Relaxed structures from a DFT study of interstitial As at the 30° Shockley partial in Si (Fd-3m)

They can include metastable forms and reference structures, such as a clean host or a free molecule. Learned potentials proposed many of the starting structures, and made any amorphous part.

The defect in the perfect supercell (AsSi576, net moment 1 μB), relaxed in r2SCAN:
577
Lattice="20.0042 -18.8602 0 20.0042 18.8602 0 0 0 15.3993" pbc="T T T"
Si 20.006 -16.499 0.001
Si 22.229 -15.713 0
Si 15.558 -13.358 0.001
Si 22.228 -13.357 -0.002
Si 17.78 -12.574 0
Si 11.114 -10.213 0.001
Si 17.779 -10.217 -0.001
Si 13.336 -9.428 0
Si 13.333 -7.071 -0.001
Si 26.614 -7.069 0.009
Si 8.893 -6.282 0.001
Si 15.554 -6.287 -0.001
Si 22.207 -6.287 -0.001
Si 28.81 -6.249 0.031
Si 8.891 -3.925 0
Si 15.555 -3.93 -0.001
Si 28.862 -3.898 0.001
Si 35.575 -3.923 0.018
Si 4.449 -3.137 0.002
Si 11.113 -3.14 -0.001
Si 17.779 -3.148 -0.001
Si 31.074 -3.086 0.045
Si 4.449 -0.779 0.001
Si 11.113 -0.783 -0.001
Si 17.782 -0.793 0
Si 37.79 -0.78 0.002
Si 31.096 -0.74 0.017
Si 0.004 0.005 0.002
Si 6.671 0.008 0
Si 13.336 0.001 -0.001
Si 20.003 -0.002 -0.001
Si 26.663 0.009 -0.001
Si 33.335 0.002 0.003
Si 6.673 2.366 -0.001
Si 13.338 2.358 0
Si 20.006 2.354 0.001
Si 26.668 2.366 0
Si 33.339 2.36 0.001
Si 15.567 3.126 0.003
Si 22.227 3.144 0.001
Si 35.562 3.145 0.002
Si 28.889 3.157 0.004
Si 15.575 5.477 0.011
Si 22.231 5.501 0.003
Si 28.893 5.512 0.002
Si 17.792 6.278 0.007
Si 24.452 6.291 0.002
Si 31.117 6.291 0.001
Si 17.798 8.635 0.013
Si 24.455 8.648 0.003
Si 11.145 8.676 0.007
Si 20.018 9.427 0.008
Si 26.675 9.436 0.002
Si 20.029 11.785 0.013
Si 26.677 11.793 0.002
Si 22.245 12.577 0.007
Si 22.233 14.934 0.004
Si 17.793 15.723 0.006
Si 13.431 9.304 0.122
Si 15.72 12.59 0.064
Si 13.626 11.656 0.295
Si 18.893 -15.716 1.926
Si 18.892 -13.359 1.925
Si 25.565 -13.353 1.922
Si 14.447 -12.572 1.926
Si 21.115 -12.573 1.923
Si 14.446 -10.215 1.925
Si 21.113 -10.217 1.922
Si 27.785 -10.209 1.917
Si 10.004 -9.426 1.925
Si 16.667 -9.431 1.924
Si 23.335 -9.429 1.921
Si 10.003 -7.069 1.924
Si 16.662 -7.074 1.924
Si 23.309 -7.072 1.928
Si 30.008 -7.075 1.894
Si 12.222 -6.284 1.923
Si 18.883 -6.291 1.923
Si 25.522 -6.281 1.932
Si 32.233 -6.276 1.939
Si 5.559 -3.923 1.927
Si 12.223 -3.927 1.924
Si 18.889 -3.936 1.922
Si 25.545 -3.924 1.924
Si 32.234 -3.918 1.923
Si 7.781 -3.138 1.926
Si 14.444 -3.143 1.923
Si 21.109 -3.145 1.923
Si 27.764 -3.125 1.932
Si 34.457 -3.138 1.936
Si 1.115 -0.782 1.927
Si 7.781 -0.781 1.925
Si 14.446 -0.786 1.924
Si 21.113 -0.788 1.923
Si 27.771 -0.769 1.928
Si 34.452 -0.781 1.928
Si 3.337 0.005 1.926
Si 10.003 0.004 1.924
Si 16.671 -0.009 1.925
Si 23.334 0.002 1.923
Si 29.99 0.029 1.94
Si 36.676 0.002 1.927
Si 16.676 2.345 1.93
Si 3.337 2.362 1.925
Si 10.003 2.361 1.923
Si 23.338 2.359 1.925
Si 29.998 2.38 1.933
Si 36.674 2.359 1.926
Si 5.56 3.149 1.924
Si 12.226 3.144 1.925
Si 18.896 3.138 1.927
Si 25.559 3.149 1.926
Si 32.227 3.147 1.927
Si 12.231 5.502 1.926
Si 18.902 5.495 1.932
Si 25.563 5.506 1.926
Si 32.229 5.504 1.926
Si 7.784 6.294 1.92
Si 21.122 6.286 1.929
Si 27.783 6.295 1.927
Si 21.127 8.643 1.933
Si 27.786 8.651 1.926
Si 10.008 9.429 1.923
Si 23.347 9.434 1.929
Si 23.35 11.791 1.933
Si 25.569 12.58 1.928
Si 18.903 14.93 1.935
Si 21.123 15.721 1.93
Si 14.48 6.207 1.966
Si 14.515 8.537 2.022
Si 16.705 9.411 1.952
Si 16.759 11.774 1.988
Si 18.958 12.571 1.962
Si 22.228 -15.714 3.85
Si 22.228 -13.357 3.848
Si 17.78 -12.574 3.849
Si 24.452 -12.57 3.847
Si 17.778 -10.217 3.848
Si 24.449 -10.213 3.845
Si 13.335 -9.429 3.849
Si 20 -9.432 3.847
Si 26.673 -9.426 3.843
Si 13.329 -7.072 3.848
Si 19.988 -7.076 3.85
Si 26.671 -7.069 3.835
Si 8.896 -6.282 3.85
Si 15.548 -6.287 3.845
Si 28.901 -6.283 3.83
Si 15.553 -3.931 3.848
Si 22.217 -3.929 3.848
Si 28.892 -3.925 3.843
Si 17.777 -3.152 3.845
Si 11.113 -3.14 3.849
Si 24.439 -3.139 3.849
Si 11.113 -0.783 3.849
Si 17.782 -0.799 3.846
Si 24.442 -0.782 3.849
Si 31.114 -0.781 3.849
Si 13.336 -0.001 3.85
Si 20.001 -0.003 3.847
Si 6.671 2.363 3.849
Si 20.008 2.353 3.85
Si 8.893 3.149 3.849
Si 22.227 3.144 3.849
Si 8.894 5.507 3.847
Si 26.677 9.439 3.85
Si 20.005 -16.501 3.851
Si 15.558 -13.359 3.85
Si 11.113 -10.213 3.85
Si 22.206 -6.287 3.85
Si 8.892 -3.925 3.85
Si 35.567 -3.931 3.859
Si 4.45 -3.137 3.853
Si 31.116 -3.143 3.853
Si 4.448 -0.78 3.851
Si 37.787 -0.786 3.853
Si 0.001 0.002 3.852
Si 6.671 0.006 3.85
Si 26.663 0.01 3.853
Si 33.338 0.002 3.853
Si 13.339 2.355 3.851
Si 26.668 2.367 3.852
Si 33.339 2.36 3.851
Si 15.573 3.107 3.868
Si 35.562 3.144 3.851
Si 28.888 3.159 3.856
Si 15.585 5.453 3.885
Si 22.234 5.5 3.851
Si 28.892 5.513 3.853
Si 11.119 6.288 3.851
Si 17.796 6.274 3.862
Si 24.453 6.292 3.85
Si 31.117 6.29 3.85
Si 11.12 8.646 3.852
Si 17.81 8.633 3.872
Si 24.459 8.648 3.852
Si 13.348 9.417 3.867
Si 20.028 9.426 3.865
Si 13.344 11.782 3.869
Si 20.046 11.784 3.882
Si 26.68 11.795 3.851
Si 15.571 12.571 3.865
Si 22.257 12.578 3.867
Si 22.234 14.935 3.856
Si 17.786 15.717 3.857
Si 18.892 -15.717 5.775
Si 18.892 -13.359 5.774
Si 25.563 -13.355 5.773
Si 14.446 -12.573 5.775
Si 21.115 -12.574 5.773
Si 14.444 -10.216 5.774
Si 21.113 -10.217 5.771
Si 27.784 -10.211 5.77
Si 10.004 -9.425 5.775
Si 16.665 -9.432 5.772
Si 23.335 -9.429 5.769
Si 10.003 -7.069 5.776
Si 16.652 -7.075 5.77
Si 23.33 -7.072 5.766
Si 30.005 -7.069 5.766
Si 12.223 -6.285 5.774
Si 18.868 -6.29 5.765
Si 25.557 -6.285 5.76
Si 32.234 -6.294 5.8
Si 5.562 -3.923 5.777
Si 12.222 -3.928 5.774
Si 18.884 -3.934 5.771
Si 25.555 -3.927 5.769
Si 32.227 -3.933 5.782
Si 7.783 -3.137 5.776
Si 14.444 -3.145 5.774
Si 21.103 -3.142 5.769
Si 27.78 -3.141 5.77
Si 34.45 -3.145 5.782
Si 1.113 -0.784 5.777
Si 7.782 -0.78 5.775
Si 14.447 -0.789 5.775
Si 21.109 -0.786 5.772
Si 27.779 -0.782 5.771
Si 34.45 -0.787 5.778
Si 3.335 0.004 5.776
Si 10.004 0.004 5.775
Si 16.677 -0.027 5.776
Si 23.328 0.006 5.77
Si 30.002 0.004 5.773
Si 36.673 -0.001 5.778
Si 16.687 2.32 5.779
Si 3.335 2.361 5.775
Si 10.004 2.362 5.774
Si 23.335 2.362 5.774
Si 30.003 2.364 5.774
Si 36.674 2.357 5.776
Si 5.558 3.148 5.774
Si 12.228 3.143 5.776
Si 18.9 3.132 5.777
Si 32.227 3.146 5.775
Si 25.555 3.154 5.773
Si 12.229 5.501 5.777
Si 18.909 5.489 5.781
Si 25.562 5.51 5.775
Si 32.227 5.503 5.775
Si 7.782 6.291 5.773
Si 14.456 6.277 5.783
Si 21.128 6.282 5.779
Si 27.78 6.304 5.773
Si 14.455 8.641 5.79
Si 21.139 8.639 5.783
Si 27.785 8.657 5.775
Si 10.004 9.433 5.774
Si 16.68 9.426 5.785
Si 23.355 9.433 5.78
Si 16.673 11.784 5.794
Si 23.366 11.79 5.784
Si 18.901 12.573 5.787
Si 25.58 12.58 5.78
Si 18.897 14.93 5.782
Si 21.119 15.719 5.779
Si 20.004 -16.502 7.7
Si 22.227 -15.715 7.7
Si 15.557 -13.36 7.699
Si 22.227 -13.358 7.698
Si 17.779 -12.575 7.698
Si 24.45 -12.571 7.698
Si 11.114 -10.212 7.7
Si 17.776 -10.218 7.697
Si 24.446 -10.214 7.695
Si 13.335 -9.428 7.699
Si 19.997 -9.433 7.694
Si 26.669 -9.427 7.694
Si 13.331 -7.071 7.7
Si 19.974 -7.077 7.683
Si 26.66 -7.069 7.688
Si 8.897 -6.282 7.703
Si 15.551 -6.287 7.699
Si 22.185 -6.286 7.67
Si 28.89 -6.283 7.693
Si 8.892 -3.925 7.701
Si 15.554 -3.931 7.699
Si 22.213 -3.929 7.69
Si 28.888 -3.925 7.698
Si 35.563 -3.933 7.707
Si 17.778 -3.153 7.7
Si 4.449 -3.138 7.702
Si 11.114 -3.141 7.7
Si 24.434 -3.136 7.686
Si 31.114 -3.143 7.709
Si 4.448 -0.781 7.701
Si 11.113 -0.784 7.7
Si 17.784 -0.8 7.703
Si 24.439 -0.779 7.691
Si 31.112 -0.781 7.698
Si 37.785 -0.787 7.703
Si 0 0.001 7.702
Si 6.67 0.005 7.7
Si 13.336 -0.002 7.7
Si 20.002 -0.004 7.7
Si 26.659 0.013 7.688
Si 33.336 0.002 7.701
Si 6.67 2.362 7.699
Si 13.339 2.355 7.7
Si 20.008 2.352 7.702
Si 26.667 2.369 7.694
Si 33.338 2.36 7.7
Si 8.893 3.148 7.699
Si 15.572 3.111 7.69
Si 22.228 3.143 7.701
Si 35.561 3.143 7.7
Si 28.885 3.168 7.686
Si 8.893 5.506 7.699
Si 15.582 5.458 7.683
Si 22.235 5.499 7.705
Si 28.891 5.519 7.694
Si 11.117 6.289 7.701
Si 17.794 6.276 7.7
Si 24.454 6.291 7.703
Si 31.117 6.292 7.699
Si 11.116 8.648 7.701
Si 17.804 8.635 7.7
Si 24.459 8.647 7.705
Si 13.341 9.425 7.708
Si 20.023 9.426 7.7
Si 26.678 9.438 7.704
Si 13.323 11.79 7.749
Si 20.032 11.785 7.697
Si 26.683 11.794 7.705
Si 15.554 12.57 7.718
Si 22.247 12.577 7.7
Si 22.233 14.934 7.703
Si 17.782 15.715 7.706
Si 18.891 -15.717 9.625
Si 18.89 -13.361 9.623
Si 25.562 -13.356 9.623
Si 14.447 -12.571 9.624
Si 21.112 -12.576 9.622
Si 14.446 -10.215 9.624
Si 21.108 -10.219 9.62
Si 27.778 -10.211 9.622
Si 10.005 -9.426 9.626
Si 16.668 -9.431 9.623
Si 23.327 -9.431 9.617
Si 30.003 -9.428 9.623
Si 10.005 -7.069 9.627
Si 16.663 -7.074 9.622
Si 23.271 -7.074 9.59
Si 29.97 -7.071 9.639
Si 12.225 -6.284 9.626
Si 18.884 -6.292 9.62
Si 25.467 -6.277 9.562
Si 5.559 -3.924 9.627
Si 12.223 -3.927 9.625
Si 18.888 -3.936 9.623
Si 25.536 -3.921 9.609
Si 7.781 -3.139 9.626
Si 14.445 -3.143 9.624
Si 21.108 -3.145 9.619
Si 27.757 -3.121 9.606
Si 34.447 -3.139 9.626
Si 1.113 -0.784 9.626
Si 7.78 -0.781 9.625
Si 14.447 -0.787 9.625
Si 21.113 -0.788 9.623
Si 27.766 -0.765 9.611
Si 34.448 -0.781 9.627
Si 3.336 0.003 9.626
Si 10.003 0.003 9.625
Si 16.672 -0.01 9.624
Si 23.333 0.002 9.621
Si 36.673 0.001 9.628
Si 29.978 0.051 9.591
Si 16.676 2.345 9.625
Si 3.335 2.36 9.625
Si 10.003 2.36 9.624
Si 23.338 2.359 9.625
Si 29.992 2.395 9.608
Si 36.673 2.358 9.626
Si 5.558 3.147 9.624
Si 12.226 3.143 9.625
Si 18.896 3.138 9.626
Si 25.559 3.149 9.623
Si 32.226 3.149 9.623
Si 12.23 5.5 9.626
Si 18.902 5.495 9.627
Si 25.563 5.506 9.626
Si 32.229 5.506 9.624
Si 14.475 6.218 9.601
Si 7.781 6.291 9.624
Si 21.122 6.285 9.627
Si 27.784 6.295 9.625
Si 14.495 8.552 9.563
Si 21.126 8.643 9.629
Si 27.787 8.651 9.627
Si 16.69 9.412 9.62
Si 23.346 9.433 9.628
Si 16.718 11.775 9.608
Si 23.349 11.79 9.628
Si 18.93 12.569 9.619
Si 25.569 12.579 9.627
Si 18.898 14.928 9.628
Si 21.119 15.719 9.628
Si 32.199 -6.268 9.709
Si 32.219 -3.906 9.652
Si 28.68 -6.261 11.443
Si 13.542 11.66 11.427
Si 22.226 -15.716 11.549
Si 15.558 -13.357 11.549
Si 22.224 -13.361 11.548
Si 17.78 -12.573 11.549
Si 24.445 -12.574 11.547
Si 17.779 -10.216 11.548
Si 24.439 -10.219 11.544
Si 13.336 -9.429 11.55
Si 20.001 -9.432 11.547
Si 26.657 -9.429 11.542
Si 13.334 -7.072 11.55
Si 19.99 -7.076 11.546
Si 26.516 -7.077 11.478
Si 15.555 -6.287 11.548
Si 22.207 -6.286 11.541
Si 15.556 -3.93 11.549
Si 22.215 -3.93 11.544
Si 28.857 -3.904 11.531
Si 35.57 -3.924 11.544
Si 11.113 -3.14 11.55
Si 17.779 -3.149 11.548
Si 24.435 -3.139 11.542
Si 31.064 -3.031 11.513
Si 11.114 -0.783 11.55
Si 17.782 -0.793 11.549
Si 24.442 -0.782 11.546
Si 31.078 -0.698 11.513
Si 6.67 0.007 11.55
Si 13.336 0.001 11.55
Si 20.003 -0.003 11.548
Si 26.663 0.011 11.544
Si 33.33 0.006 11.548
Si 6.672 2.365 11.549
Si 26.668 2.367 11.548
Si 22.228 3.144 11.55
Si 8.895 3.152 11.549
Si 28.889 3.156 11.548
Si 8.899 5.512 11.55
Si 15.574 5.479 11.55
Si 11.137 8.667 11.54
Si 13.413 9.314 11.475
Si 15.667 12.587 11.541
Si 20.004 -16.502 11.55
Si 11.114 -10.213 11.551
Si 8.894 -6.282 11.551
Si 8.892 -3.925 11.551
Si 4.449 -3.138 11.552
Si 4.448 -0.78 11.551
Si 37.788 -0.783 11.552
Si 0.002 0.002 11.552
Si 13.338 2.358 11.551
Si 20.007 2.354 11.55
Si 33.339 2.363 11.55
Si 15.567 3.127 11.55
Si 35.562 3.147 11.55
Si 22.231 5.501 11.552
Si 28.893 5.511 11.55
Si 11.123 6.304 11.552
Si 17.791 6.278 11.552
Si 24.452 6.29 11.551
Si 31.118 6.29 11.55
Si 17.794 8.636 11.553
Si 24.455 8.647 11.553
Si 20.015 9.427 11.553
Si 26.676 9.436 11.552
Si 20.025 11.785 11.553
Si 26.677 11.793 11.552
Si 22.242 12.576 11.553
Si 22.232 14.934 11.553
Si 17.789 15.72 11.556
Si 31.527 -5.789 12.894
Si 29.646 -7.016 13.395
Si 18.892 -15.716 13.475
Si 18.891 -13.359 13.474
Si 25.565 -13.351 13.472
Si 14.447 -12.572 13.475
Si 21.114 -12.574 13.473
Si 14.446 -10.215 13.474
Si 21.112 -10.218 13.472
Si 27.807 -10.194 13.464
Si 10.004 -9.426 13.475
Si 16.668 -9.431 13.473
Si 23.333 -9.429 13.47
Si 30.039 -9.362 13.467
Si 10.003 -7.069 13.475
Si 16.663 -7.074 13.473
Si 23.31 -7.071 13.472
Si 12.224 -6.284 13.474
Si 18.883 -6.29 13.472
Si 25.523 -6.283 13.463
Si 5.559 -3.924 13.476
Si 12.224 -3.927 13.474
Si 18.888 -3.933 13.473
Si 25.542 -3.925 13.468
Si 32.173 -3.687 13.473
Si 34.465 -3.152 13.478
Si 7.781 -3.138 13.475
Si 14.446 -3.143 13.474
Si 21.108 -3.144 13.471
Si 27.759 -3.127 13.465
Si 1.115 -0.783 13.476
Si 7.781 -0.78 13.475
Si 14.447 -0.786 13.474
Si 21.113 -0.787 13.473
Si 27.771 -0.771 13.471
Si 34.448 -0.788 13.475
Si 3.337 0.005 13.475
Si 10.003 0.006 13.474
Si 16.672 -0.009 13.474
Si 23.334 0.002 13.472
Si 29.99 0.025 13.475
Si 36.672 0.002 13.476
Si 16.676 2.345 13.476
Si 3.337 2.362 13.474
Si 10.005 2.363 13.474
Si 23.337 2.359 13.475
Si 29.998 2.377 13.477
Si 36.673 2.36 13.475
Si 12.228 3.15 13.475
Si 18.896 3.138 13.476
Si 25.558 3.15 13.474
Si 32.226 3.148 13.476
Si 5.56 3.151 13.473
Si 12.234 5.509 13.476
Si 18.9 5.496 13.478
Si 25.562 5.506 13.476
Si 32.228 5.505 13.475
Si 7.783 6.305 13.47
Si 14.47 6.261 13.481
Si 21.121 6.285 13.478
Si 27.783 6.295 13.476
Si 14.472 8.612 13.489
Si 21.124 8.643 13.479
Si 27.785 8.651 13.476
Si 16.687 9.412 13.484
Si 23.345 9.433 13.478
Si 16.714 11.771 13.49
Si 23.349 11.79 13.478
Si 18.925 12.57 13.484
Si 25.568 12.579 13.477
Si 18.9 14.929 13.48
Si 21.121 15.72 13.478
As 12.721 11.282 13.613
Si 24.451 -12.569 15.396
Si 24.45 -10.212 15.394
Si 20.001 -9.433 15.397
Si 26.674 -9.426 15.388
Si 19.99 -7.076 15.397
Si 22.217 -3.93 15.397
Si 24.438 -3.14 15.396
Si 24.443 -0.783 15.397
Si 8.896 3.155 15.397
Si 8.9 5.515 15.393
Si 11.123 6.31 15.397
